Calculated properties

Compound; Symmetry; System; Method; Calculated band gap [eV]
double perovskite Ca2CoWO6; -; NM calculation; r2SCAN; 0.00
Mo8Ir; I4/mmm; on the lattice of V8Ir; r2SCAN; 0.00
Sc2SeO5; Aem2; -; r2SCAN+rVV10; 3.84
ScNi2Pt2Au; Imm2; +0.8% isotropic strain within the (001) plane; HSE06; 0.00